1. bare (0001)-oriented ruthenium surface, surface Ru atom (bonded to 2 H and 9 Ru; level with the adsorbate-free surface's top heavy atom) beside reacted SiH3(NEt2) (split into C4H10NSi (on Ru) and 3 × H (on Ru)), coverage 0.99 per nm²: r2SCAN+rVV10 (remark: other products may be lower) shortest Ru–H bond length 1.90 angstrom, largest bonded Ru–H distance 1.92 angstrom, shortest Ru-Ru bond distance 2.59 angstrom, longest Ru–Ru bond 2.81 angstrom